According to DD-PBE0 on HSE06 geometries, a defect pair of a substitutional Ta impurity at the Sn site and a substitutional Zn impurity at the Sn site in tetragonal rutile tin(IV) oxide (charge 0, spin 1/2, about Cs symmetry, nucleus: Sn with 6 O at 2.05 to 2.08 Å, 4.8 Å from the atom with the most spin, mean of 2 alike) (remark: the isotropic part lacks core polarization) has an isotropic ¹¹⁹Sn hyperfine coupling constant A_iso of 12.2 MHz and an A_dip(¹¹⁹Sn) (A∥ = A_iso + 2A_dip) of -0.82 MHz.